r²SCAN+rVV10 predicts that one H2O molecule on free-standing graphene with a divacancy whose 4 rim atoms are replaced by O (at the transition state for passing through) has a 7th largest harmonic eigenfrequency of the guest with the host lattice fixed of 403 1/cm and an imaginary wavenumber along the reaction path (frozen sheet) of 225 1/cm.